Calculated properties

barium zinc bismuth arsenide (BaZnBiAs) (space group I4/mmm, no. 139) | r2SCAN+rVV10 | product of resistivity and electron mean free path along the least favourable axis: 150 ×10⁻¹⁶ Ω m²